When Ir_B in Al7BN8 (Cm) (an ordered alloy) is calculated with r2SCAN with HSE06 band edges, the zero phonon line (electron capture at charge +1) is 3.10 eV, the relaxation energy (electron capture at charge +1) is 0.68 eV, the mean phonon energy (electron capture at charge +1) is 87 meV, the lower bound on the Huang Rhys factor (electron capture at charge +1) is 7.8, the classical barrier to nonradiative capture (electron capture at charge +1) is 2.17 eV and the emission width at 300 K (electron capture at charge +1) is 0.59 eV.

We ran r2SCAN+rVV10 with HSE06 band edges on Au_Al in In3AlAs4 (P-43m) (an ordered alloy) (remark: a lower state may be missing) and found that its zero phonon line (hole capture at charge -1) is 0.52 eV.

We ran DD-RSH-CAM on Re_In in InAlP2 (P-4m2) and found that its zero phonon line (electron capture at charge +1) is 1.53 eV, its relaxation energy (electron capture at charge +1) is 0.10 eV, its emission peak if radiative (electron capture at charge +1) is 1.43 eV and its emission width at 300 K (electron capture at charge +1) is 0.17 eV.

We ran r2SCAN with HSE06 band edges + a polaron self-interaction correction on Sr on Al's site in InAl3As4 (P-43m) (an ordered alloy) (remark: this method missed its lab check on levels) and found that its zero phonon line (electron capture at charge 0) is 1.54 eV, its relaxation energy (electron capture at charge 0) is 0.23 eV, its mean phonon energy (electron capture at charge 0) is 27 meV, its classical barrier to nonradiative capture (electron capture at charge 0) is 1.88 eV and its emission width at 300 K (electron capture at charge 0) is 0.27 eV.